Calculated properties

crystal, system, method, remark, result
CH3CH2I(ads) → C2H5(ads) + I(ads) on acetylacetonate-covered Rh(111) (1.9 ligands/nm²), "1.57 nm² cell, acac: acetylacetonate", r2SCAN+rVV10//rev-vdW-DF2, the same calculation in rev-vdW-DF2 missed its lab check on clean surfaces' barriers; the slab's lower magnetic state isn't used, reaction barrier measured from the adsorbed reactant 0.37 eV; reverse activation barrier from the separately adsorbed products 2.02 eV
the reaction Si3H8* → SiH3SiHSiH3* + H* on Si-terminated tetragonal MoSi2(112) precovered with 1.8 C6H6 per nm², 1.65 nm² cell, RPBE//rev-vdW-DF2, "the reactant is unbound in this method, so this means little", reaction barrier measured from the adsorbed reactant 0.93 eV
the reaction Co(tmeda)Cl2* → CoCl2* + tmeda* on Co/Si-terminated CoSi(100) precovered with 20.5 Co per nm², "1.56 nm² cell, tmeda: tetramethylethylenediamine", r2SCAN+rVV10//rev-vdW-DF2, "the same calculation in rev-vdW-DF2 missed its lab check on clean surfaces' barriers; the energy of spin polarization is rev-vdW-DF2's; an adsorbed state may be short-lived; it may split as it lands; only an estimate, as no saddle converged; the slab's lower magnetic state isn't used; may be off by tenths of an eV, from the treatment of spin", reaction barrier measured from the adsorbed reactant 0.32 eV
reaction Pt(CH2CHCH2)(CH2CHCH)* → Pt(CH2CHCH2)* + CH2CHCH* on Si-terminated PtSi(011) (axes b < a < c), -, optB88-vdW//rev-vdW-DF2, "the same calculation in rev-vdW-DF2 missed its lab check; the barrier may be far too high, as the path may not begin at the reactant's lowest pose", reaction barrier measured from the adsorbed reactant 0.37 eV
reaction Ni(CH2CHCH2)(Cp)* → Ni(CH2CCH2)(Cp)* + H* on Si-terminated NiSi2(111) precovered with 5.2 CH3 per nm², surface cell area 1.15 nm², rev-vdW-DF2, this method missed its lab check on clean surfaces' barriers; DFT didn't follow the whole path, reaction barrier measured from the adsorbed reactant 1.80 eV; ETS relative to the gas-phase reactant 1.08 eV
reaction Cu(cyclo[CH2CH2CHCHCH2CHCHCH])(hfac)* → Cu(hfac)* + cyclo[CH2CH2CHCHCH2CHCHCH]* on Al/Cu-terminated θ-CuAl2(101), hfac: hexafluoroacetylacetonate, optB88-vdW//rev-vdW-DF2, the same calculation in rev-vdW-DF2 missed its lab check; a bond is so stretched that an adsorbate may be little more than its pieces, reaction barrier measured from the adsorbed reactant 0.29 eV
decomposition of surface-bound CH2 to surface-bound CH and hydrogen adatom on Ir(100), -, optB88-vdW//rev-vdW-DF2, the same calculation in rev-vdW-DF2 missed its lab check, reaction barrier measured from the adsorbed reactant 0.41 eV
H2* → 2 H* on PF3-precovered Mo(110) (3.6 PF3/nm²), surface cell area 1.12 nm², r2SCAN+rVV10//rev-vdW-DF2, the same calculation in rev-vdW-DF2 missed its lab check on clean surfaces' barriers; it may split as it lands; the top lies below the separated reactants or products, reaction barrier measured from the adsorbed reactant -0.05 eV
reaction Sc(acac)3* → Sc(acac)2* + acac* on Al/Sc-terminated Al3Sc(111) precovered with 6.9 H per nm², "2.03 nm² cell, acac: acetylacetonate", r2SCAN+rVV10//rev-vdW-DF2, the same calculation in rev-vdW-DF2 missed its lab check on clean surfaces' barriers; the search may have missed a lower arrangement of the layer; DFT didn't follow the whole path, "reaction barrier measured from the adsorbed reactant 1.40 eV; ETS relative to the gas-phase reactant -0.91 eV; coverage-induced shift of the transition-state energy from its clean-surface value, both relative to the gas phase 1.47 eV"
the reaction AlCl2F* → AlClF* + Cl* on Al-terminated NiAl(100), -, optB88-vdW//rev-vdW-DF2, the same calculation in rev-vdW-DF2 missed its lab check, reaction barrier measured from the adsorbed reactant 0.23 eV; ETS relative to the gas-phase reactant -2.59 eV
reaction SiFN(CH3)2* → SiN(CH3)2* + F* on Si-terminated ZrSi2(021) (axes c < a < b), -, r2SCAN+rVV10//rev-vdW-DF2, "the same calculation in rev-vdW-DF2 missed its lab check; the barrier may be too low, as DFT didn't follow the whole path", reaction barrier measured from the adsorbed reactant 0.66 eV
dissociation of adsorbed SiHCl3 into adsorbed SiHCl2 and adsorbed Cl on the Si-terminated (10-12) surface of TaSi2 precovered with 7.9 Cl per nm², surface cell area 1.53 nm², rev-vdW-DF2, "this method missed its lab check on clean surfaces' barriers; the surface itself rearranges; the layer rearranges into a lower form than its reference; the layer has a lower arrangement that the search missed; counts from the reactant's rearranged layer; the top may be too high, as its layer is in a higher form than the reactant's; may include a further rebuilding of the surface", reaction barrier measured from the adsorbed reactant 1.82 eV
"Ni(CH2CHCH2)2(ads) → Ni(CH2CHCH2)(ads) + CH2CHCH2(ads) on NiSi(010) (Ni–Si termination, axis order b < a < c)", -, optB88-vdW//rev-vdW-DF2, the same calculation in rev-vdW-DF2 missed its lab check, reaction barrier measured from the adsorbed reactant 0.32 eV; ETS relative to the gas-phase reactant -3.04 eV
reaction Cu(hfac)(vtms)* → Cu(hfac)* + vtms* on Cu(111), "hfac: hexafluoroacetylacetonate, vtms: vinyltrimethylsilane, SiC5H12", r2SCAN+rVV10//rev-vdW-DF2, "the same calculation in rev-vdW-DF2 missed its lab check; only an estimate, as no saddle converged", reaction barrier measured from the adsorbed reactant 0.59 eV; ETS relative to the gas-phase reactant -1.10 eV
splitting of surface-bound SiH3Cl into adsorbed SiH2Cl and one hydrogen adatom on the silicon-terminated (112) face of tetragonal WSi2 precovered with 16.9 fluorine atoms per square nanometer, surface cell area 1.24 nm², optB88-vdW//rev-vdW-DF2, "the same calculation in rev-vdW-DF2 missed its lab check on clean surfaces' barriers; the surface itself rearranges; the layer has a lower arrangement that the search missed; the barrier may be too high, as the path starts above the reactants' lowest state; the layer rearranges into a higher form than its reference, and a lower one may exist; may include a further rebuilding of the surface", reaction barrier measured from the adsorbed reactant 2.39 eV
CH3CH2OH* dissociation to CH3CHOH* + H* on O/Ru(0001) with 9.8 O atoms/nm², surface cell area 1.02 nm², rev-vdW-DF2, "this method missed its lab check on clean surfaces' barriers; the barrier may be too high, as the path starts above the reactants' lowest state", "reaction barrier measured from the adsorbed reactant 1.20 eV; reverse activation barrier from the separately adsorbed products 0.42 eV; coverage-induced shift of the transition-state energy from its clean-surface value, both relative to the gas phase 0.23 eV"